DFT results

Q: What does r2SCAN give for hexagonal Ge₃O₉Y₂ (P6₃/m)?
A: The computed band gap is 4.17 eV.

Task: estimate the r2SCAN+rVV10 result for the neutral strontium vacancy in tetragonal Bi₅ISr₈ (I4̄) (μ_Sr at the Sr-rich limit).
Answer: defect formation energy 3.04 eV

Q: What does r2SCAN+rVV10 give for orthorhombic Gd₅O₁₂Y₃ (I2₁2₁2₁)?
A: The energy of formation is -3.83 eV per atom.

Q: What does r2SCANh give for 2H-LiS₂Ta?
A: The computed band gap is 1.25 eV.

Task: estimate the r2SCAN result for a dilute Sc solute in Nb2GaC MAX phase (P63/mmc).
Answer: heat of solution of Sc -1.32 eV, heat of solution of Sc at saturation 0.00 eV and change of volume by one atom of Sc 4.4 Å³

Task: estimate the BEEF-vdW, on RPBE's structures result for the (011) surface of Ni3(BO3)2 (Pnnm).
Answer: adsorption energy of H by BEEF-vdW 0.23 eV

Task: estimate the r2SCAN+rVV10 result for tetragonal Ca₇O₂Sb₃ (I4/mmm).
Answer: energy of formation -1.87 eV per atom

Task: estimate the r2SCANh result for Zn8TiSn15O40 (Cm).
Answer: computed band gap with spin-orbit coupling 2.81 eV, density 6.05 g/cm³ and energy above competing phases 86 meV/atom